Computed values

compound & space group & method & remark & mixing enthalpy with respect to I-42d MgSiAs2 and I-42d BeSiAs2 [meV atom⁻¹] \\
\hline
tetragonal MgBeSi2As4 & I-4, #82 & HSEsol & doubtful: it includes the strain energy of another functional's geometry & 48.71 \\